DFT results

compound  symmetry  system  functional  remark  result  measured
Nb3CN2  P-6m2  neutral N antisite on the C site, vs. pure elements, 24 atoms/cell  r2SCAN  doubtful: it includes the strain energy of another functional's geometry  formation energy -2.19 eV  -
CuPt-ordered In2PAs  R3m  (11-20)-oriented surface, 4.2 Å thick film  PBE  doubtful: it includes the strain energy of another functional's geometry  surface energy 0.41 J/m²  -
GeSb2Se2Te2  Cm  2D slab, thickness 1 layer  rVV10  -  mean distance to the nearest neighbour 2.853 Å; height between the outermost atoms 11.38 Å; lattice constant a 4.179 Å; lattice constant b 7.215 Å  -
nickel selenide (NiSe)  P4/nmm  2D slab, thickness 1 layer  PET-OMat-S (machine-learned potential)  doubtful: it includes the strain energy of another functional's geometry  formation energy -0.19 eV per atom  -
CdSb-type zinc monoantimonide  -  (010)-oriented surface, 3.8 Å thick film  PBEsol  -  electron affinity 3.72 eV  -
iron (Fe)  -  slab model of the (001) surface, roughly 10 Å in thickness, outermost Fe sites occupied by Co  PBE  -  magnetic moment 2.26 μB per atom  -
indium gallium aluminum nitride InGaAl4N6  Cm  -  PET-OMat-S (machine-learned potential)  -  volume 11.6 Å³ per atom  -
Co-Cu compound CoCu2  Fm-3m  (110)-oriented surface, 9.8 Å thick film  PBEsol  -  work function 3.99 eV  -
GeSi3  P3m1  neutral Si-site vacancy (site 9 of 9), 36-atom simulation cell, Si-rich chemical potentials  PET-OMat-S (machine-learned potential)  -  formation energy 2.70 eV  -
β-silicon carbide  -  (110)-oriented surface, H-terminated 9.2 Å slab  PBE  -  calculated smallest direct gap 2.022 eV  bulk SiC (cubic, F-43m): smallest direct gap = 6.0 eV (300 K)
SnGeSeTe  R3m  (010)-oriented surface, 6.3 Å thick film  MACE-MPA-0 (machine-learned potential)  -  surface energy 0.34 J/m²  -
potassium hexafluorogermanate (K2GeF6)  P-3  neutral F self-interstitial, cell size N_atoms = 27  HSE03  -  calculated widest gap near the Fermi level 4.224 eV; calculated gap between filled and empty levels 3.988 eV; net spin moment of the cell 1 μB; largest spin moment on one atom 0.685 μB  -
CuPt-ordered InGaAs2  -  (11-20)-oriented surface, 8.3 Å thick film  LDA  -  ionization energy 5.16 eV  -
iron cobalt phosphide FeCoP  P-62m  -  PET-OMat-S (machine-learned potential)  -  shear modulus (Hill average) 103.9 GPa; Young's modulus (Hill average) 268.4 GPa; elastic constant C11 355.7 GPa; elastic constant C12 169.4 GPa; elastic constant C13 128.9 GPa; elastic constant C33 361.9 GPa  -
niobium tungsten molybdenum sulfide NbW2MoS8  Pmm2  -  PBE+D3(BJ)  -  lattice constant a 3.192 Å; lattice constant b 11.95 Å; lattice constant c 5.530 Å  -
SnHfGe2O8  I-4  Sb-for-Ge substitution (site 1 of 2), 1 in every 8 substituted  PBE  doubtful  substitution energy 2.07 eV  -